Computed values

Q: What does r2SCAN give for Mn<sub>2</sub>RuSi in F-43m?
A: The magnetic moment is 0.00 μB per atom.

Task: estimate the HSE06 result for CaBeS<sub>2</sub> in I-42d.
Answer: magnetic moment 0.00 μB per atom

Q: What does r2SCAN+rVV10 give for CaWO4 in I41/a?
A: The magnetic moment is 0.00 μB per atom.

Task: estimate the r2SCAN result for Co<sub>2</sub>Pd<sub>4</sub>As<sub>3</sub> in Amm2.
Answer: magnetic moment 0.00 μB per atom

Q: What does r2SCAN give for RbBaPO<sub>4</sub> in Pnma?
A: The magnetic moment is 0.00 μB per atom.

Task: estimate the r2SCAN result for GdTh<sub>5</sub> in Cmmm.
Answer: magnetic moment 0.00 μB per atom

Task: estimate the r2SCANh result for Ti<sub>2</sub>SiN in P6<sub>3</sub>/mmc.
Answer: magnetic moment 0.00 μB per atom

Q: What does r2SCAN give for Ba3SbN in Pnma?
A: The magnetic moment is 0.00 μB per atom.

Task: estimate the r2SCAN result for KZnInSe<sub>3</sub> in Cmcm.
Answer: magnetic moment 0.00 μB per atom

Task: estimate the r2SCAN result for Ag<sub>16</sub>Al<sub>15</sub>AsTe<sub>8</sub>Se<sub>24</sub> in P1.
Answer: magnetic moment 0.00 μB per atom

Q: What does PBEsol give for LaMn<sub>2</sub>Si<sub>2</sub> in I4/mmm (remark: the magnetic order is undecided)?
A: The magnetic moment is 0.00 μB per atom.
As measured, LaMn2Si2 (I4/mmm) has a saturation moment per atom of 0.616 μB (ThCr2Si2 type, powder, 4.2 K, at 20 kOe, Faraday method).

Q: What does r2SCAN give for SrNiF<sub>4</sub> in Cmc2<sub>1</sub>?
A: The magnetic moment is 0.00 μB per atom.

Task: estimate the r2SCAN+rVV10 result for ReGa31Sb24As8 in Cm.
Answer: magnetic moment 0.00 μB per atom

Q: What does r2SCAN give for ordered Mg<sub>0.5</sub>Zn<sub>0.5</sub>O in Pmc2<sub>1</sub>?
A: The magnetic moment is 0.00 μB per atom.

Q: What does HSE06+D3 give for CdAlSbTe in R3m?
A: The magnetic moment is 0.00 μB per atom.

Task: estimate the r2SCAN result for NaAlTe<sub>2</sub> in I-42d.
Answer: magnetic moment 0.00 μB per atom

Task: estimate the r2SCAN result for Mg<sub>2</sub>PdAg in P4/mmm.
Answer: magnetic moment 0.00 μB per atom

Q: What does r2SCAN give for Ba<sub>2</sub>NdTaO<sub>6</sub> in Fm-3m (remark: 4f moments left out)?
A: The magnetic moment is 0.00 μB per atom.

Q: What does r2SCAN give for Y<sub>3</sub>Cu<sub>2</sub>Ga in Cmcm?
A: The magnetic moment is 0.00 μB per atom.

Task: estimate the r2SCANh result for Cu<sub>2</sub>CdSiSe<sub>3</sub>S in Cm.
Answer: magnetic moment 0.00 μB per atom

Task: estimate the r2SCAN+rVV10 result for ZrTe<sub>4</sub> in P4/mcc.
Answer: magnetic moment 0.00 μB per atom

Q: What does r2SCAN give for Zr<sub>2</sub>Cd<sub>3</sub>In<sub>3</sub> in Pmmm?
A: The magnetic moment is 0.00 μB per atom.

Task: estimate the r2SCAN+U result for Na<sub>2</sub>Cu<sub>5</sub>Si<sub>4</sub>O<sub>14</sub> in P-1.
Answer: magnetic moment 0.00 μB per atom

Task: estimate the r2SCAN result for CaCdW<sub>2</sub>O<sub>8</sub> in I-4.
Answer: magnetic moment 0.00 μB per atom